Simulation summary

When a Gd_Y center in YAG (Al5Y3O12) (Ia-3d) is calculated with DD-RSH-CAM (remark: a further charge may be stable), the only stable charge is 0.00 e.
We ran HSE on a Gd_Al center in ordered In0.75Al0.25As (P-43m) (chemically ordered alloy) and found that its only stable charge is 0.00 e.
We ran DD-RSH-CAM on an Y_Al center in ordered In0.5Al0.5P (P-4m2) and found that its only stable charge is 0.00 e.
When an Er_Ga center in luzonite Ga0.75Al0.25As (chemically ordered alloy) is calculated with HSE, the only stable charge is 0.00 e.